compound	space group	functional	incompressibility [GPa]
Cs2Fe(SO4)2·6H2O	P21/c	r²SCAN+U	26
HfFe$_4$Si$_2$	No. 58	r2SCAN	165
Sc$_3$Ru$_3$SiSb$_2$	No. 189	r2SCAN	143
CaBiCrO5	P21/c	r²SCAN+U	56